Calculated properties

At the DFT-PBEsol level, Nb₅Ga₄ [P6₃/mcm] shows a density of states within about 0.4 eV of the Fermi level of 0.496 states/eV per atom.

At the rMS-RPBEl level, In_{Al} in LaPd₂Al₃ [P6/mmm] (5.56% In) shows a density of states within about 0.4 eV of the Fermi level of 0.482 states/eV per atom.